interstitial O near the interface of amorphous Al2O3 on amorphous SiO2, 2.0 Å into the amorphous Al2O3 from interface 1, bonded to 3 Al at charge +2, bonded to 4 Al at charge -2
functional: HSE06
remark: one site in one model; shallow levels aren't counted; includes a wider rearrangement of the stack; the defect moves or rebonds away from this site
thermodynamically stable charge state with EF at the valence band maximum of amorphous Al2O3: 1 e
stable defect charge for the Fermi level at the bottom of the conduction band of amorphous Al2O3: -2 e